Calculated properties

crystal & system & method & remark & result \\
\hline
Zr$_2$Al$_2$O$_7$ glass & reaction Zr-O + H2O → Zr-OH + H-O of one molecule with one Zr-O bond, at one 2.18 Å bond picked for a low transition state, with the attacked Zr bonded to 6 O, and the leaving O to 3 Zr at angles of 104° and 133° to the bond & r2SCAN+rVV10 & a learned potential made the glass; other bonds change too; rough, as the saddle's unstable mode wasn't resolved; the attacked bond doesn't fully break; a higher saddle may lie on the way & zero-point energy correction to the transition-state energy relative to the free gas and the empty glass 0.05 eV \\
amorphous TiO2 & reaction Ti-O + H2 → Ti-H + H-O of one molecule with one Ti-O bond, at one 1.92 Å bond picked as typical, with the attacked Ti bonded to 6 O, and the leaving O to 3 Ti at angles of 102° and 160° to the bond & r2SCAN+rVV10 & a learned potential made the glass; reducing the cations instead may be far more favourable; the attacked bond doesn't fully break & zero-point energy correction to the transition-state energy relative to the free gas and the empty glass 0.16 eV \\
a-SiCN:H with 39 at.% H (modeled as Si$_{36}$N$_{22}$C$_{28}$H$_{54}$) & reaction Si-N + HF → Si-F + H-N of one molecule with one Si-N bond, at one 1.77 Å bond picked for a low transition state, with the attacked Si bonded to 1 H and 3 N, and the leaving N to 1 H and 2 Si at angles of 114° and 126° to the bond & r2SCAN+rVV10 & the glass is a bond-switching model; the highest of 2 saddles & zero-point energy correction to the transition-state energy relative to the free gas and the empty glass 0.11 eV \\
ZrSiO$_4$ glass & reaction Zr-O + H2O → Zr-OH + H-O of one molecule with one Zr-O bond, at one 2.07 Å bond picked for a low transition state, with the attacked Zr bonded to 5 O, and the leaving O to 3 Zr at angles of 99° and 155° to the bond & r2SCAN+rVV10 & a learned potential made the glass; other bonds change too; the attacked bond doesn't fully break & zero-point energy correction to the transition-state energy relative to the free gas and the empty glass 0.00 eV; zero-point energy correction to the reaction energy (relative to the free gas and the empty glass) 0.12 eV \\
θ-TaN(0001), with a full layer of NH in the places of the next N & reaction N-H* + HfCl4 → N-HfCl3* + HCl (first ligand exchange), 0.89 nm² cell & r2SCAN+rVV10 & - & zero-point energy correction to the transition-state energy relative to the separated reactants -0.13 eV; change in the reaction energy on including ZPE, for separated reactants going to separated products -0.12 eV \\
densified amorphous SiO2 & reaction Si-O + HF → Si-F + H-O of one molecule with one Si-O bond, at one 1.62 Å bond picked as typical, with the attacked Si bonded to 4 O, and the leaving O to 2 Si at an angle of 139° to the bond & r2SCAN+rVV10 & the glass is a bond-switching model; rough, as the saddle's unstable mode wasn't resolved; the attacked bond doesn't fully break & zero-point energy correction to the transition-state energy relative to the free gas and the empty glass 0.04 eV \\
borophosphosilicate glass with a 3:2:14 molar ratio of boron to phosphorus to silicon (model composition Si$_{28}$B$_6$P$_4$O$_{75}$) & reaction P=O + NH3 → P(NH2)-OH of one molecule with one P=O bond, at one 1.45 Å bond picked as typical, with the attacked P bonded to O at 1.45, O at 1.57, O at 1.57 and O at 1.60 Å, and the double bond's O to 1 P & r2SCAN+rVV10 & the glass is a bond-switching model & zero-point energy correction to the transition-state energy relative to the free gas and the empty glass 0.03 eV; zero-point energy correction to the reaction energy (relative to the free gas and the empty glass) 0.15 eV \\
amorphous SiOCN with 11% H (modelled as Si40O40N18C10H14) & reaction Si-C + NH3 → Si-NH2 + H-C of one molecule with one Si-C bond, at one 1.84 Å bond picked as typical, with the attacked Si bonded to 1 O and 3 C, and the leaving C to 2 H and 2 Si at angles of 105°, 109° and 114° to the bond & r2SCAN+rVV10 & the glass is a bond-switching model & zero-point energy correction to the transition-state energy relative to the free gas and the empty glass -0.02 eV; zero-point energy correction to the reaction energy (relative to the free gas and the empty glass) 0.13 eV \\
HfO$_2$ glass & reaction Hf-O + H2O → Hf-OH + H-O of one molecule with one Hf-O bond, at one 2.2 Å bond picked as typical, with the attacked Hf bonded to 6 O, and the leaving O to 4 Hf at angles of 99°, 102° and 105° to the bond & r2SCAN+rVV10 & a learned potential made the glass; other bonds change too; rough, as the saddle's unstable mode wasn't resolved; the attacked bond doesn't fully break; a higher saddle may lie on the way & zero-point energy correction to the transition-state energy relative to the free gas and the empty glass 0.06 eV \\
phosphosilicate glass with one P to eight Si (modelled as Si32P4O74) & reaction Si-O + NH3 → Si-NH2 + H-O of one molecule with one Si-O bond, at one 1.6 Å bond picked as typical, with the attacked Si bonded to 4 O, and the leaving O to 2 Si at an angle of 161° to the bond & r2SCAN+rVV10 & the glass is a bond-switching model; the attacked bond doesn't fully break & zero-point energy correction to the transition-state energy relative to the free gas and the empty glass 0.05 eV \\
porous organosilicate glass (SiCOH) with two methyl groups to three Si (modelled as Si27C18O45H54) & reaction Si-O + H2O → Si-OH + H-O of one molecule with one Si-O bond, at one 1.63 Å bond picked for a low product, with the attacked Si bonded to 3 O and 1 C, and the leaving O to 2 Si at an angle of 160° to the bond & r2SCAN+rVV10 & the glass is a bond-switching model; rough, as the saddle's unstable mode wasn't resolved & zero-point energy correction to the transition-state energy relative to the free gas and the empty glass 0.04 eV \\
a-SiCN:H with 21 at.% H (modeled as Si$_{46}$N$_{32}$C$_{26}$H$_{28}$) & reaction Si-N + H2O → Si-OH + H-N of one molecule with one Si-N bond, at one 1.79 Å bond picked as typical, with the attacked Si bonded to 4 N, and the leaving N to 3 Si at angles of 115° and 124° to the bond & r2SCAN+rVV10 & the glass is a bond-switching model; this glass's gap and easiest reactions may be those of defects & zero-point energy correction to the transition-state energy relative to the free gas and the empty glass 0.01 eV; zero-point energy correction to the reaction energy (relative to the free gas and the empty glass) 0.12 eV \\
amorphous HfSiO4 & reaction Hf-O + NH3 → Hf-NH2 + H-O of one molecule with one Hf-O bond, at one 1.93 Å bond picked for a low transition state, with the attacked Hf bonded to 6 O, and the leaving O to 2 Hf at an angle of 144° to the bond & r2SCAN+rVV10 & a learned potential made the glass; other bonds change too; the attacked bond doesn't fully break & zero-point energy correction to the transition-state energy relative to the free gas and the empty glass 0.00 eV; zero-point energy correction to the reaction energy (relative to the free gas and the empty glass) 0.10 eV \\
amorphous La2Si2O7 & reaction La-O + H2O → La-OH + H-O of one molecule with one La-O bond, at one 2.43 Å bond picked as typical, with the attacked La bonded to 8 O, and the leaving O to 1 Si and 2 La at angles of 108° and 157° to the bond & r2SCAN+rVV10 & a learned potential made the glass; other bonds change too; rough, as the saddle's unstable mode wasn't resolved & zero-point energy correction to the transition-state energy relative to the free gas and the empty glass 0.07 eV \\
hydroxylated α-Al$_2$O$_3$(0001) surface (15.3 bridging OH nm⁻²) & reaction O-H* + Si2Cl6 → O-Si(SiCl3)Cl2* + HCl (first ligand exchange; SiCl3 = trichlorosilyl), 1.37 nm² cell & r2SCAN+rVV10 & - & zero-point energy correction to the transition-state energy relative to the separated reactants -0.01 eV \\
Si$_4$O$_5$N$_2$ glass & reaction Si-O + NH3 → Si-NH2 + H-O of one molecule with one Si-O bond, at one 1.67 Å bond picked for a low transition state and for a low product, with the attacked Si bonded to 3 O and 1 N, and the leaving O to 2 Si at an angle of 91° to the bond & r2SCAN+rVV10 & a learned potential made the glass; the highest of 2 saddles & zero-point energy correction to the transition-state energy relative to the free gas and the empty glass 0.02 eV \\